compound & system & theory & remark & result \\
\hline
N vacancy near the interface of Si$_{3}$N$_{4}$ deposited on the polar faces of GaN & 6.0 Å into the GaN from interface 2, the N face, (000-1), of GaN against Si3N4, at a site bonded to 4 Ga & TASK & one site in one model; one charge is only metastable; the same calculation in HSE06 missed its lab check & transition level above valence band of GaN (+3/+2) -0.14 eV; transition level above valence band of GaN (+3/+1) -0.20 eV; transition level above valence band of GaN (+2/+1) -0.25 eV \\
N-vacancy defect near the interface between SiO$_{2}$ and GaN(1$\bar{1}$00) & 1.8 Å into the GaN from interface 2, at a site bonded to 4 Ga & HISS & one site in one model; one charge is only metastable; not converged with the cell's size; the same calculation in HSE06 missed its lab check & transition level above valence band of GaN (-1/-2) 5.38 eV; transition level above valence band of GaN (-2/-3) 5.10 eV \\
O-vacancy defect near the interface between Al$_{2}$O$_{3}$ and GaN(0001) & 2.9 Å into the amorphous Al2O3 from interface 2, the N face, (000-1), of GaN against Al2O3, at a site bonded to 3 Al & TASK & one site in one model; a metastable level in HSE06; the same calculation in HSE06 missed its lab check & transition level above valence band of GaN (+1/0) 1.05 eV \\